1. WVSe₂Te₂ [P6̄m2, No. 187], ISPIN = 1: rev-vdW-DF2 a 3.439 Å, unit-cell parameter c 13.05 Å, mass density 8.050 g/cc, average nearest-neighbor distance ⟨d_NN⟩ 2.618 Å
2. Bi2FeAlO6 [R3]: DFT (PBE) (remark: not the ground state) a 5.540 Å, unit-cell parameter c 13.85 Å, mass density 8.076 g/cc, average nearest-neighbor distance ⟨d_NN⟩ 2.005 Å